Calculated properties

a mean-field microkinetic model on rev-vdW-DF2 (worse than guessing on published processes) run on thermal ALD of CoSi2 on Co/Si-terminated CoSi2(110) from Co(tmeda)Cl2, then Si3H8, doses: 10 Pa for 2 s then 100 Pa for 10 s, with 5 s purges, tmeda: tetramethylethylenediamine (remark: this model missed its lab check; growth from the precursor alone may be false; the model has no sink for the precursor's carbon, so any that stays limits growth; no sign that the precursor is stable; some by-products' volatility is assumed; saturation is unsure, as dense layers rebuild the surface; a dose's limit may be the assumed depth at some temperatures) finished: highest temperature of the ALD window (scanned from 50 to 400 °C) = 275 °C
a mean-field microkinetic model on r2SCAN+rVV10//rev-vdW-DF2 (worse than guessing on published processes) run on thermal ALD of Cu on Cu(111) from [Cu(iPr-amd)]2, then NH3, then H2, doses: 10 Pa for 2 s then 100 Pa for 10 s then 100 Pa for 10 s, with 5 s purges, iPr-amd: N,N'-diisopropylacetamidinate (remark: this model missed its lab check; the precursor already loosens a ligand as it lands; the model has no sink for the precursor's carbon, so any that stays limits growth; no sign that the precursor is stable) finished: highest temperature of the ALD window (scanned from 50 to 400 °C) = 50 °C
a mean-field microkinetic model on r2SCAN+rVV10//rev-vdW-DF2 (worse than guessing on published processes) run on thermal ALD Rh on Rh(111), pulse sequence [RhCl(PF₃)₂]2 → HI → H₂, doses: 10 Pa for 2 s then 100 Pa for 10 s then 100 Pa for 10 s, with 5 s purges (remark: this model missed its lab check; the slab's lower magnetic state isn't used) finished: highest temperature of the ALD window (scanned from 50 to 400 °C) = 275 °C
a mean-field microkinetic model on rev-vdW-DF2 (worse than guessing on published processes) run on thermal ALD of Co on Co(0001) from Co(Me-amd)2, then N₂O, doses: 10 Pa for 2 s then 100 Pa for 10 s, with 5 s purges, Me-amd: N,N'-dimethylacetamidinate (remark: this model missed its lab check; may miss an oxide, with no Hubbard U; the model has no sink for the precursor's carbon, so any that stays limits growth; no sign that the precursor is stable; saturation is unsure, as dense layers rebuild the surface; rests on which adsorbates are assumed to crowd each other; the precursor may go on decomposing, so the real window may end far lower; the film may be impure) finished: highest temperature of the ALD window (scanned from 50 to 400 °C) = 400 °C
a mean-field microkinetic model on RPBE//rev-vdW-DF2 (worse than guessing on published processes) run on thermal ALD of Ru on Ru(10-11) from Ru(dmbd)(CO)3, then O3, doses: 10 Pa for 2 s then 100 Pa for 10 s, with 5 s purges, dmbd: 2,3-dimethylbutadiene (remark: this model missed its lab check; the precursor already loosens a ligand as it lands; the model has no sink for the precursor's carbon, so any that stays limits growth; no sign that the precursor is stable; saturation is unsure, as dense layers rebuild the surface) finished: highest temperature of the ALD window (scanned from 50 to 400 °C) = 400 °C